compound & symmetry & theory & remark & directional harmonic mean hole mass ⟨1/m_h*⟩⁻¹ [m_e] \\
\hline
ZnIn2ZrN4 & I-4 & mTASK & doubtful & 1.636 \\